Simulation summary

G0W0 with spin-orbit coupling predicts that Li2Ca2MgSn2Te6 (R-3m) has a computed bandgap energy of 1.46 eV. HSE06 hybrid DFT predicts that Ag4PbHgZn4(AsO4)6 (C2) has a computed bandgap energy of 0.93 eV.